* bare Si0.5Ge0.5(100), with buckled dimers (p(2×2)), Si atom (in H6NSi2; bonded to 3 H and N; one of 2 alike) of reacted trisilylamine (split into SiH3 (on Ge) and H6NSi2 (on Si)), coverage 0.82 per nm²: r2SCAN+rVV10 (remark: one random arrangement of the alloy; other products may be lower) shortest Si-H bond distance 1.48 Å, max. Si-H bond distance 1.49 Å, internuclear distance of the silicon-nitrogen bond 1.74 Å, vertical position with respect to the top non-H surface atom prior to adsorption 1.8 Å
* bare Al(111) slab, Si atom (in SiH3; bonded to 3 H, and to Al of the surface) of the adsorbed product of the step SiH4 → SiH3* + H*, coverage 0.91 × 10¹⁴ cm⁻²: r2SCAN+rVV10 (remark: the product may have lower forms) shortest Si-H bond distance 1.49 Å, max. Si-H bond distance 1.50 Å, interatomic distance of the Si-Al bond (adsorbate to substrate) 2.50 Å, vertical position with respect to the top non-H surface atom prior to adsorption 2.7 Å